formula & symmetry & functional & result \\
\hline
NiSbAsO6 & P312 & HSE & computed E_gap 4.15 eV \\
Rb2VSe3 & C2/m & r2SCAN+rVV10 & volume per atom 33.0 Å³ per atom \\